Calculated properties

crystal	case	functional	remark	result
monoclinic gallium oxide	O–In defect pair (O<sub>i</sub>–In<sub>Ga</sub>), charge -2, on the O site with 3 Ga at 1.84 to 1.94 Å and the Ga site with 6 O at 1.94 to 2.07 Å, atom: Ga with 5 O at 1.88 to 1.94 Å, 1.9 Å from the defect	r2SCAN ΔSCF	such values missed their lab check, which had only other elements	core-level Ga 2p binding-energy shift (relative to the same site in the perfect crystal) -1.13 eV; core-level Ga 2p binding-energy shift (relative to the mean over Ga's sites in the perfect crystal) -1.09 eV; initial-state part of the Ga 2p shift (relative to the same site in the perfect crystal) -1.12 eV; final-state (screening) part of the Ga 2p shift (relative to the same site in the perfect crystal) -0.01 eV
MoTe<sub>2</sub> (2H polytype, P63/mmc) containing 5.4×10²⁰ I atoms per cm³ on 2.08% of its Te lattice sites	bulk layered crystal, periodic array of neutral dopants, at the undoped r2SCAN+rVV10 lattice, no spin-orbit coupling	LAK on r2SCAN+rVV10 geometries	the same calculation in HSE06 missed its lab check; the sampled k-points may miss some valleys	optical effective mass (undoped host with as many electrons in jellium) 0.600 m_e; unscreened plasma energy (undoped host with as many electrons in jellium) 1.11 eV
amorphous mixed oxide of indium, gallium and zinc in the atomic proportions 3:1:1	O atom (bonded to 1 In and 2 Ga; 2.95 Å from the defect) at an O vacancy (charge 0; the missing O was bonded to 2 In and 1 Ga; nearest metals In at 1.4 Å, Ga at 1.8 Å, In at 2.9 Å, In at 3.3 Å and Zn at 3.5 Å)	r²SCAN	such values missed their lab check; a learned potential made the glass; includes a lasting rearrangement of the glass; the sign means little, as η is near 1	quadrupole coupling C_Q of ¹⁷O -2.92 MHz; field-gradient asymmetry η 0.92
BaZrO<sub>3</sub> perovskite (2 Y_Zr + 1 O vacancy per 8 f.u.)	lowest arrangement found, stress-free, space group Pmm2, pseudocubic axes a ≤ b ≤ c, single domain at 0 K and fixed strain	r2SCAN+rVV10 with PBEsol's Born charges and ε∞	this method missed its lab check; the cell is polar, so this may be a frozen ferroelectric's response	mean static permittivity 40.3; static permittivity along a 44.2; static permittivity along b 38.0; static permittivity along c 38.8